r2SCAN ΔSCF on HSE06 geometries gives an O atom (bonded to 1 Ga at 1.97 Å, 1 Zn at 2.09 Å and 2 In at 2.11 to 2.45 Å; 1.2 Å from the defect's centre; 6.8 Å into the amorphous InGaZnO4 from the interface) at an O vacancy (charge +2; 6.4 Å into the amorphous InGaZnO4 from the interface) in a stack of amorphous InGaZnO4 capped with amorphous Al2O3 (remark: atoms' shifts narrowly missed their lab check; one small model of the interface; includes a wider rearrangement of the stack; atoms move off their sites; the defect has rebonded away from its first site) an O 1s binding energy shift with respect to the same atom without the defect of 1.15 eV. transition-state theory on r2SCAN+rVV10 gives the reaction CF3C2H4SH → C3H4F3S* + H* (by S-H scission) on Ru (0001), bare (1.01 nm² periodic slab, gas held at 10 Pa) (remark: this method missed its lab check on sticking probabilities; an upper limit; no saddle was found) a log10 of the site-normalized net reaction rate in s⁻¹ at 150 °C, with competing channels neglected of 4.4, a log10 of the site-normalized net reaction rate in s⁻¹ at 250 °C, with competing channels neglected of 4.3, a log10 of the site-normalized net reaction rate in s⁻¹ at 350 °C, with competing channels neglected of 4.3 and a log10 of the site-normalized net reaction rate in s⁻¹ at 450 °C, with competing channels neglected of 4.2. r2SCAN-D4//ωB97X-D3(BJ) gives gaseous MoH2Cl3⁻ (triplet, anion of: trichlorodihydridomolybdenum) (remark: the singlet is spin-contaminated, so the true gap may differ much) a ΔE_elec(singlet − triplet) of 0.37 eV. hybrid DFT (HSE06) predicts that an Au interstitial defect (Au_i) in wurtzite GaN (total magnetic moment 0 μB for q = +1 and 1 μB for q = 0, metastable configuration at q = +1) (remark: one vibration describes it poorly; such barriers missed their lab check, and real ones can be far lower) has a ΔEb for electron capture, q = +1 (classical, from potential energy curves along the configuration coordinate) of 0.16 eV. DFT (r2SCAN) predicts that InGaZnO4 (R3m) with Si on 11.1% of the In sites (1.4×10²¹ cm⁻³) (crystal with Ga and Zn in separate layers, periodic array of neutral dopants, at the undoped r2SCAN lattice, no spin-orbit coupling) (remark: the same calculation in HSE06 missed its lab check) has a calculated energy gap change of the dopant-free host with an equal number of excess electrons in a homogeneous neutralizing background of -0.002 eV, an optical band gap widening (undoped host, same electron concentration, jellium background) of 1.355 eV, an electron effective mass from the plasma frequency (undoped host in jellium, same n) of 0.465 mₑ and an intraband plasma frequency of the pure host at equal electron doping with a homogeneous neutralizing background of 2.01 eV. r2SCAN on r2SCAN+rVV10 geometries predicts that an F atom (bonded to Mo; accepting an H bond from O; one of 5 alike) of intact adsorbed MoF6 on α-Al2O3 (0001) (hydroxylated, bridging OH: 15.3 nm⁻²) (adsorbed at a surface density of 0.73 × 10¹⁴ per cm²) (remark: a bond of the surface opens; less sure, as electrons probably drifted into a level that the hole pulls down) has a F Bader charge (core-hole state, incl. hole charge) of 0.02 e and an increase in the adsorbate's Bader electron population with the core hole (an overestimate of the charge transfer) of 0.33. r2SCAN-D4/SMD//B3LYP-D4 with 12 explicit outer waters gives the reaction of [Pb(H2O)6]²⁺ with NO3⁻ in water to give [Pb(NO3)(H2O)4]⁺ and 2 H2O (ligand, in any protonation state: nitrate) (remark: the same calculation in ωB97M-V/SMD missed its lab check; the method's mean absolute error on like measurements is 1.9 log units) a decadic logarithm of the complexation constant at 25 °C of 0.7. HSE06 on r2SCAN geometries predicts that a Ga atom (bonded to 5 O at 1.90 to 1.98 Å) in amorphous InGaO_x (In/Ga = 1/5) (melt-quench model no. 2, without defects) (remark: such values missed their lab check; a learned potential made the glass) has a ⁷¹Ga quadrupole coupling C_Q (eQV_zz/h) of 23.5 MHz. LAK on r2SCAN geometries gives an O atom (bonded to 1 In, 1 Ga and 1 Zn; 3.96 Å from the defect) at interstitial H (charge +1; as a hydroxyl; nearest metals Zn at 2.3 Å, Zn at 2.6 Å, Zn at 2.6 Å, Zn at 2.7 Å and Ga at 2.8 Å) in amorphous InGaZnO4 (remark: such values missed their lab check; a learned potential made the glass) a C_Q (e²qQ/h) of ¹⁷O of 4.41 MHz. LAK ΔSCF on r2SCAN geometries predicts that an O atom (neighbours Ga at 1.83 Å (which has 4 O), Ga at 1.89 Å (5 O), Zn at 2.16 Å (4 O); 2.3 Å from the defect) at an O vacancy holding two H (charge 0; as two H on metals; the missing O was bonded to 3 Ga; nearest metals Ga at 1.8 Å, Ga at 2.0 Å, Ga at 2.4 Å, Ga at 2.8 Å and Zn at 3.2 Å) in amorphous InGaZnO_x (In/Ga/Zn molar ratio 1/4/1) (remark: not checked against measurements; a learned potential made the glass) has an EB(O 1s) − ⟨EB(O 1s, defect-free film)⟩ of -0.43 eV. PBEsol on r2SCAN geometries predicts that W dissolved in TaSi2 [P6222] (Δμi ≤ 0 and vacancy E_f ≥ 0 as the only bounds on the rich limits, no limits from other compounds) (remark: not checked against measurements) has an activation energy for interstitial diffusion at equilibrium under Ta-rich conditions, referenced to the most stable site of 6.15 eV and an activation energy for interstitial diffusion at equilibrium under Si-rich conditions, referenced to the most stable site of 7.90 eV. LAK on r2SCAN geometries gives the 102 O atoms in amorphous InGaZnO_x (In/Ga/Zn molar ratio 4/1/1) (melt-quench model no. 2, without defects) (remark: such values missed their lab check; a learned potential made the glass) an avg. ¹⁷O QCC magnitude (C_Q, all sites) of 3.15 MHz, a magnitude of the ¹⁷O quadrupole coupling constant C_Q averaged over the 42 atoms with 3 metal nearest neighbors of 4.40 MHz and a magnitude of the ¹⁷O quadrupole coupling constant C_Q averaged over the 60 atoms with 4 metal nearest neighbors of 2.28 MHz.